DFT results

Calculations on a (0 0 1) slab of YCu₄ (No. 139) (4.4 Å thick) with hybrid DFT (HSE06) (remark: doubtful: it includes the strain energy of another functional's geometry) yield an E_surf of 1.14 J/m².
Calculations on a (0 0 1) slab of Ca₃InGa (No. 63) (5.3 Å thick) with DFT (r2SCAN) yield an E_surf of 0.64 J/m².
Calculations on the (11-20) surface of SrZn2P2 (P-3m1) (4.0 Å film) with DFT (PBEsol) yield an E_surf of 0.73 J/m².
Calculations on a (1 0 1) slab of TiAu₂ (No. 139) (9.5 Å thick) with HISS (remark: doubtful: it includes the strain energy of another functional's geometry) yield an E_surf of 1.94 J/m².
Calculations on the (110) surface of Pb3Sn3SeTe5 (P2/m) (7.7 Å film) with DFT (r2SCAN) yield an E_surf of 0.28 J/m².
Calculations on a (1 0 0) slab of Ta₄Ir (No. 87) (10.7 Å thick) with DFT (PBEsol) yield an E_surf of 2.98 J/m².
Calculations on the (10-10) surface of TaWCo4 (P63mc) (4.0 Å film) with PET-OMat-S (machine-learned potential) yield an E_surf of 2.71 J/m².
Calculations on the (100) surface of V2TaNb2C5 (C2/m) (13.3 Å film) with PET-OMat-S (machine-learned potential) yield an E_surf of 2.78 J/m².
Calculations on the (0001) surface of Pt3Al2 (P63/mmc) (19.4 Å film) with r²SCAN+SOC (remark: doubtful: it includes the strain energy of another functional's geometry) yield an E_surf of 1.15 J/m².
With hybrid DFT (HSE06), we obtain for a (1 0 1) slab of Sr₃Au₂Sn (No. 123) (14.4 Å thick) (remark: doubtful: it includes the strain energy of another functional's geometry) an E_surf of 0.73 J/m².
With DFT (PBEsol), we obtain for the (101) surface of Ag2Cu3 (P4/mmm) (8.3 Å film) an E_surf of 1.55 J/m².
Calculations on a (1 0 0) slab of K₂HOBr (No. 11) (6.3 Å thick) with hybrid DFT (HSE06) yield an E_surf of 0.19 J/m².
With DFT (r2SCAN), we obtain for a (0 1 0) slab of BaScCuSe₃ (No. 11) (4.0 Å thick) an E_surf of 0.46 J/m².
With DFT-LDA, we obtain for the (110) surface of YScPd2 (P4/mmm) (4.7 Å film) (remark: doubtful: it includes the strain energy of another functional's geometry) an E_surf of 1.21 J/m².
With DFT-LDA, we obtain for a (1 1 0) slab of rocksalt gallium monotelluride (6.1 Å thick) (remark: doubtful: it includes the strain energy of another functional's geometry) an E_surf of 0.60 J/m².
With DFT (r2SCAN), we obtain for a (0 0 1) slab of MnGaSi (No. 139) (9.2 Å thick) an E_surf of 1.09 J/m².
Calculations on a (112̄0) slab of ordered In₀.₂₅Al₀.₇₅As₀.₅Sb₀.₅ (No. 156) (10.6 Å thick) with DFT-LDA (remark: doubtful: it includes the strain energy of another functional's geometry) yield an E_surf of 0.53 J/m².
With DFT (r2SCAN), we obtain for the (100) surface of Mg3ZnGa4 (Immm) (7.5 Å film) an E_surf of 0.66 J/m².
Calculations on a (0 1 0) slab of ScPdP (No. 62) (7.6 Å thick) with DFT (PBEsol) yield an E_surf of 1.90 J/m².
With r²SCAN+rVV10, we obtain for the (001) surface of rock-salt YSb (Fm-3m) (12.2 Å film) an E_surf of 0.73 J/m².
With DFT (r2SCAN), we obtain for a (1 1 0) slab of Fe₃Co₃Ni (No. 107) (8.7 Å thick) an E_surf of 2.49 J/m².
With MACE-MPA-0 (machine-learned potential), we obtain for a (1 1 0) slab of TiVMoCo (No. 99) (6.4 Å thick) an E_surf of 2.31 J/m².
With HSE12, we obtain for a (1 1 0) slab of ordered In₀.₂Ga₀.₄Al₀.₄N (No. 107) (4.3 Å thick) (remark: doubtful: it includes the strain energy of another functional's geometry) an E_surf of 1.00 J/m².
With WC, we obtain for the (10-10) surface of Nb2CoAl3 (P63/mmc) (4.4 Å film) (remark: doubtful: it includes the strain energy of another functional's geometry) an E_surf of 2.30 J/m².